Calculated properties

PtTmSb (F-43m) by r2SCAN meta-GGA => Tm 5d orbital occupancy per atom 2.2, centre of gravity of the occupied Tm 5d states with respect to the top of the valence band -3.27 eV, Pt 5d orbital occupancy per atom 9.0, centre of gravity of the occupied Pt 5d states with respect to the top of the valence band -4.06 eV, Sb 5s orbital occupancy per atom 1.5, centre of gravity of the occupied Sb 5s states with respect to the top of the valence band -10.36 eV
TlCuTcF6 (P312) by r2SCAN meta-GGA => Tc 4d orbital occupancy per atom 4.6, centre of gravity of the occupied Tc 4d states with respect to the top of the valence band -5.19 eV, F 2p orbital occupancy per atom 5.6, centre of gravity of the occupied F 2p states with respect to the top of the valence band -6.52 eV
Ir9RhV2 (P4/mmm) by r2SCAN meta-GGA => V 3d orbital occupancy per atom 3.8, band center ε_3d − E_F of occupied V states -2.62 eV, Rh 4d orbital occupancy per atom 8.2, band center ε_4d − E_F of occupied Rh states -3.24 eV, Ir 5d orbital occupancy per atom 7.8, band center ε_5d − E_F of occupied Ir states -3.77 eV
full-Heusler Rh2LiSi by r2SCAN meta-GGA => Rh 4d orbital occupancy per atom 8.5, band center ε_4d − E_F of occupied Rh states -2.70 eV, Si 3p orbital occupancy per atom 2.8, band center ε_3p − E_F of occupied Si states -4.28 eV
FeMg3Y4 (P4/mmm) by r2SCAN meta-GGA => Y 4d orbital occupancy per atom 2.4, band center ε_4d − E_F of occupied Y states -1.22 eV, Fe 3d orbital occupancy per atom 6.6, band center ε_3d − E_F of occupied Fe states -2.66 eV
Al2Cu2SeS3 (C2) by r2SCAN meta-GGA => Cu 3d orbital occupancy per atom 9.8, centre of gravity of the occupied Cu 3d states with respect to the top of the valence band -1.57 eV, Al 3p orbital occupancy per atom 1.6, Se 4p orbital occupancy per atom 4.8, centre of gravity of the occupied Se 4p states with respect to the top of the valence band -3.62 eV, S 3p orbital occupancy per atom 4.8
Ir2YCaGe4 (Immm) by r2SCAN meta-GGA => Y 4d orbital occupancy per atom 1.9, band center ε_4d − E_F of occupied Y states -2.49 eV, Ir 5d orbital occupancy per atom 8.1, band center ε_5d − E_F of occupied Ir states -2.92 eV, Ge 4s orbital occupancy per atom 1.5, band center ε_4s − E_F of occupied Ge states -8.75 eV
Rh2Y7S2 (Imm2) by r2SCAN meta-GGA => Y 4d orbital occupancy per atom 2.0, band center ε_4d − E_F of occupied Y states -1.93 eV, Rh 4d orbital occupancy per atom 8.4, band center ε_4d − E_F of occupied Rh states -2.64 eV, S 3p orbital occupancy per atom 4.7, band center ε_3p − E_F of occupied S states -4.89 eV
Ga5CuLa (P4/mmm) by r2SCAN meta-GGA => Ga 4s orbital occupancy per atom 1.2, band center ε_4s − E_F of occupied Ga states -6.03 eV, Ga 4p orbital occupancy per atom 1.9, band center ε_4p − E_F of occupied Ga states -3.39 eV
AlIn2Y6 (P-62m) by r2SCAN meta-GGA => Y 4d orbital occupancy per atom 2.0, band center ε_4d − E_F of occupied Y states -1.27 eV, In 5s orbital occupancy per atom 1.2, band center ε_5s − E_F of occupied In states -5.54 eV, In 5p orbital occupancy per atom 2.6, band center ε_5p − E_F of occupied In states -1.48 eV
C14H8N4S2 (P2_1/c) by r2SCAN+rVV10 => C 2p orbital occupancy per atom 2.5, centre of gravity of the occupied C 2p states with respect to the top of the valence band -5.80 eV, H 1s orbital occupancy per atom 0.6, centre of gravity of the occupied H 1s states with respect to the top of the valence band -6.77 eV, N 2p orbital occupancy per atom 3.3, centre of gravity of the occupied N 2p states with respect to the top of the valence band -4.19 eV
GaFeAg2O4 (P-3m1) by r2SCAN+U => Ag 4d orbital occupancy per atom 9.7, centre of gravity of the occupied Ag 4d states with respect to the top of the valence band -3.25 eV, Fe 3d orbital occupancy per atom 5.6, centre of gravity of the occupied Fe 3d states with respect to the top of the valence band -6.17 eV, Ga 4s orbital occupancy per atom 0.5, centre of gravity of the occupied Ga 4s states with respect to the top of the valence band -6.50 eV
PaBaRbO4 (I4mm) by r2SCAN meta-GGA => Pa 5f orbital occupancy per atom 1.6, centre of gravity of the occupied Pa 5f states with respect to the top of the valence band -1.53 eV, O 2p orbital occupancy per atom 4.9, centre of gravity of the occupied O 2p states with respect to the top of the valence band -1.75 eV
AgIn6Sn3 (P21/m) by r2SCAN meta-GGA => Sn 5s orbital occupancy per atom 1.5, band center ε_5s − E_F of occupied Sn states -6.84 eV, Sn 5p orbital occupancy per atom 2.5, band center ε_5p − E_F of occupied Sn states -2.82 eV
FrK2Sb (Fm-3m) by r2SCAN+rVV10 => K 3p orbital occupancy per atom 6.0, centre of gravity of the occupied K 3p states with respect to the top of the valence band -14.95 eV, Sb 5s orbital occupancy per atom 1.8, centre of gravity of the occupied Sb 5s states with respect to the top of the valence band -7.21 eV, Sb 5p orbital occupancy per atom 4.8, centre of gravity of the occupied Sb 5p states with respect to the top of the valence band -0.42 eV
Rh3SrB2 (P6/mmm) by r2SCAN meta-GGA => Rh 4d orbital occupancy per atom 8.3, band center ε_4d − E_F of occupied Rh states -3.24 eV, B 2p orbital occupancy per atom 2.4, band center ε_2p − E_F of occupied B states -4.37 eV